Pb2MnO4 (P-421c) by r²SCAN+U => separation of the two highest valence bands in the VBM spin channel 0.02 eV
cubic LiRa2AmO6 (Fm-3m) by r2SCAN => separation of the two highest valence bands in the VBM spin channel 0.67 eV